{"compound": "gaseous TeOF2", "system": "name: difluorooxotellurium", "method": "PBE0-D3(BJ)//ωB97X-D3(BJ)", "remark": "not checked against measurements", "vertical IP [eV]": 11.40, "adiabatic ionization energy [eV]": 10.95, "vertical electron affinity [eV]": 0.67, "E(neutral) − E(anion) at the anion's equilibrium geometry [eV]": 3.55}
{"compound": "amorphous gallium zinc oxide with an atomic Ga:Zn ratio of 1:2", "system": "H atom (of a hydroxyl; nearest O at 0.970 and 2.01 Å; its O has Zn at 1.93 Å (which has 4 O), Zn at 2.01 Å (4 O)) at interstitial H (charge +1; as a hydroxyl; nearest metals Zn at 2.5 Å, Zn at 2.7 Å, Zn at 2.8 Å, Ga at 2.8 Å and Ga at 3.1 Å)", "method": "HSE06 on r²SCAN geometries", "remark": "such values missed their lab check, which had only other elements; a learned potential made the glass; includes a lasting rearrangement of the glass", "nuclear quadrupole coupling constant C_Q of ²H [MHz]": 0.282, "quadrupolar asymmetry parameter ηQ": 0.08}